At the r2SCAN meta-GGA level, a random zinc-blende Cd0.5Hg0.5Te alloy shows an average net atomic charge of Hg from Bader analysis of 0.19 e, an average net atomic charge of Cd from Bader analysis of 0.61 e and an average net atomic charge of Te from Bader analysis of -0.40 e.